First-principles data

crystal	symmetry	theory	occupied O p-band center [eV]
tetragonal AcNb4O6	P4/mmm	r²SCAN	-6.41